Simulation summary

| formula | case | theory | remark | result |
|---|---|---|---|---|
| a-Ta₂O₅ (4.7 OH/nm²) | reaction O-H* + MoCl5 → O-MoCl4* + HCl at a full inhibitor layer of trimethoxy(propyl)silane (bound by Si(nPr)(OMe)3 + H* → SiC5H13O2* + CH4O; 1.6 per nm²), surface cell area 1.27 nm², p = 10 Pa | transition-state theory on rev-vdW-DF2//r2SCAN+rVV10 | not checked against measurements; one patch of a glass that a learned potential made; the slab has a lower form; with estimated vibrations | log10 of the net rate per site in s⁻¹, ignoring competing reactions (250 °C) -2.7; log10 of the net rate per site in s⁻¹, ignoring competing reactions (400 °C) -2.2; log10 of the net rate per site in s⁻¹, ignoring competing reactions (550 °C) -1.9 |
| clean tungsten (110) surface | tricarbonyl(cycloheptatriene)molybdenum adsorbed on a full inhibitor layer of butylphosphonic acid (bound by BuPO3H2 → PC4H10O3* + ½ H2; 5.4 per nm²), cell footprint 1.48 nm² | transition-state theory on rev-vdW-DF2//r2SCAN+rVV10 | not checked against measurements; with estimated vibrations | log10 of the rate constant of molecular desorption in s⁻¹ (150 °C) 12.7 |
| a-HfO₂ (6.7 OH/nm²) | reaction O-H* + LaCp3 → O-La(C5H5)2* + CpH (LaCp3 = tris(cyclopentadienyl)lanthanum) at a full inhibitor layer of aniline (bound by aniline + OH* → C6H6N* + H2O; 4.2 per nm²), cell footprint 1.19 nm² | HSE06-D3(BJ)//r2SCAN+rVV10 | not checked against measurements; a surface atom is drawn up, over an unknown barrier; one patch of a glass that a learned potential made | reaction energy (from the separated reactants to the adsorbed products) 1.26 eV; reaction energy (from the separated reactants to the separated products) 1.80 eV |
| hydroxylated monoclinic ZrO₂(1̄11) with 4.5 bridging OH nm⁻² | reaction Zr(NMe2)4 → Zr(NMe2)3* + NMe2* (Zr(NMe2)4 = tetrakis(dimethylamido)zirconium) at a full inhibitor layer of acetylacetone (enol) (bound by Hacac + OH* → C5H7O2* + H2O; 3.0 per nm²), surface cell area 1.33 nm², p = 10 Pa | transition-state theory on HSE06-D3(BJ)//r2SCAN+rVV10 | not checked against measurements; from a constrained structure, not a true saddle; with estimated vibrations | log10 of the rate constant of the reaction from the adsorbed state in s⁻¹ (250 °C) -30.4 |
| a-SiO₂ (4.1 OH/nm²) | reaction O-H* + HfCl4 → O-HfCl3* + HCl at a full inhibitor layer of (dimethylamino)dimethyl(3,3,3-trifluoropropyl)silane (bound by SiMe2(C2H4CF3)(NMe2) + H* → SiC5H10F3* + C2H7N; 2.1 per nm²), less one molecule per cell,, cell footprint 1.45 nm² | rev-vdW-DF2//r2SCAN+rVV10 | not checked against measurements; one patch of a glass that a learned potential made; the slab has a lower form | transition-state energy (relative to the separated reactants) -0.18 eV; activation barrier (from the adsorbed state) 0.53 eV; shift of the transition-state energy by the inhibitor (inhibited less uninhibited surface, each at its best site) 0.28 eV; reaction energy (from the separated reactants to the adsorbed products) -0.53 eV; reaction energy (from the separated reactants to the separated products) -0.18 eV |
| hydroxylated (0001) surface of wurtzite ZnO with 5.6 bridging OH groups per nm² | reaction Hf(NEtMe)4 → Hf(NEtMe)3* + NEtMe* (with further changes of bonds; Hf(NEtMe)4 = tetrakis(ethylmethylamido)hafnium), cell footprint 1.08 nm² | rev-vdW-DF2//r2SCAN+rVV10 | r2SCAN+rVV10 missed its lab check on barriers; crowded by its periodic images; the polar slab has an unscreened field | transition-state energy (relative to the separated reactants) -2.12 eV |
| clean ruthenium (0001) surface | reaction Ru(tmm)(CO)3 → C7H5O3Ru* + H* (by C-H scission; Ru(tmm)(CO)3 = tricarbonyl(trimethylenemethane)ruthenium) at a full inhibitor layer of imidazole (bound by imidazole → C3H3N2* + ½ H2; 4.4 per nm²), less one molecule per cell,, cell footprint 1.57 nm² | optB88-vdW//r2SCAN+rVV10 | not checked against measurements; the top may be a constrained point on the way into the layer | transition-state energy (relative to the separated reactants) 0.01 eV; activation barrier (from the adsorbed state) 0.89 eV; shift of the transition-state energy by the inhibitor (inhibited less uninhibited surface, each at its best site) 2.73 eV |
| Cl-capped silicon (100)-(2×1) surface, one Cl on each atom of the dimers | reaction Cl* + Hf(NEtMe)4 → NEtMe* + HfCl(NEtMe)3 (Hf(NEtMe)4 = tetrakis(ethylmethylamido)hafnium), surface cell area 1.18 nm², p = 10 Pa | transition-state theory on HSE06-D3(BJ)//r2SCAN+rVV10 | r2SCAN+rVV10 missed its lab check on sticking probabilities; a lower path may exist | log10 of the reverse rate constant in s⁻¹ (250 °C) 10.0; log10 of the reaction probability per collision (250 °C) -16.1 |
| wurtzite CoO(0001) with 5.7 bridging OH per nm² (a model of cobalt's native oxide) | reaction [C4H9O3P]H* + Hf(NMe2)4 → [C4H9O3P]Hf(NMe2)3* + HNMe2 (Hf(NMe2)4 = tetrakis(dimethylamido)hafnium) at a full inhibitor layer of butylphosphonic acid (bound by BuPO3H2 → PC4H10O3* + H*; 2.8 per nm²), 1.40 nm² cell, gas at 10 Pa | transition-state theory on optB88-vdW//r2SCAN+rVV10 | not checked against measurements; a chelated product may be lower; a surface atom is drawn up, over an unknown barrier; an upper limit; this method nearly closes the oxide's gap; with estimated vibrations | log10 of the net rate per site in s⁻¹, ignoring competing reactions (350 °C) 4.0 |
| clean c-TaN(100), distorted | inhibitor layer of bis(dimethylamino)dimethylsilane (bound by SiMe2(NMe2)2 → SiC4H12N* + C2H6N*), cell footprint 1.54 nm² | RPBE//r2SCAN+rVV10 | r2SCAN+rVV10 missed its lab check on layers' densities and losses; its electronic state is in doubt | reaction energy per added molecule (from 0 to 0.6 per nm²) -0.14 eV |
| clean copper (100) surface | reaction [C4H9S]* + HfCl4 → Cl* + [C4H9S]HfCl3 at a full inhibitor layer of butanethiol (bound by BuSH → C4H9S* + ½ H2; 5.9 per nm²), cell footprint 1.01 nm² | optB88-vdW//r2SCAN+rVV10 | not checked against measurements | reaction energy (from the separated reactants to the separated products) 0.78 eV |
| amorphous WO3 with 4.1 OH per nm² (a model of tungsten's native oxide), carrying the product of O-H* + Ru(tmm)(CO)3 → O-Ru(CO)3(tmm·H)* | reaction Ru(CO)3(tmm·H)* + H2 → RuH(CO)3(tmm·H)* + H* (with that H on an atom that held the fragment), 1.46 nm² cell | rev-vdW-DF2//r2SCAN+rVV10 | not checked against measurements; a product has no bond to the surface, and might desorb; one patch of a glass that a learned potential made; other bonds change too | reaction energy (from the separated reactants to the adsorbed products, with the surface annealed) -0.21 eV |